First-principles data

| Compound | Space group | Method | PM-state E_gap (DMFT) [eV] | m*/m_band (DMFT) | Sommerfeld coefficient γ per formula unit from DMFT [mJ/(mol K²)] | Largest DMFT instantaneous on-site magnetic moment (z component) [μ_B] | Largest long-time local moment (z component, paramagnetic DMFT) [μ_B] |
|---|---|---|---|---|---|---|---|
| NiSb2 | Pnnm | PBEsol+DMFT at 600 K with a fixed double counting, paramagnetic | 0.0 | 1.11 | 3.6 | 0.98 | 0.05 |